Calculated properties

Calculations on CoLi7 (Fm-3m) with r2SCAN meta-GGA (remark: not the ground state; doubtful) yield a bulk modulus of 18 GPa. With r2SCAN meta-GGA, we obtain for Mg7S3Te4 (R3m) a density of 3.222 g/cm³, a mean distance to the nearest neighbour of 2.582 Å, a lattice constant a of 4.312 Å, a lattice constant c of 74.59 Å and a mean distance from the Mg site to its 4 nearest neighbours of 2.655 Å. With TM, we obtain for C$_{13}$H$_6$S$_{12}$ (P$\bar{1}$) (remark: doubtful: it includes the strain energy of another functional's geometry) a formation energy of 0.17 eV per atom. With mBEEF, we obtain for SbAsSe (P4/nmm) a calculated band gap of 0.00 eV. With DFT (PBEsol), we obtain for intermetallic CsBaBi (P4/nmm) (at 3 GPa) an elastic Debye temperature of 72.58 K. Calculations on KIrF$_6$ (potassium iridium fluoride) (R$\bar{3}$m) with r2SCAN meta-GGA yield an onset of strong absorption (10 per μm) of 3.143 eV and an extinction coefficient at 589 nm of 0.000. Calculations on beta-Al2TiO5 (Cmcm) (+1% uniaxial strain along [001]) with HSE06 hybrid DFT yield a calculated band gap of 4.74 eV. With MN12-L, we obtain for Hf2Ta3Al6 (Cmmm) a calculated band gap of 0.00 eV.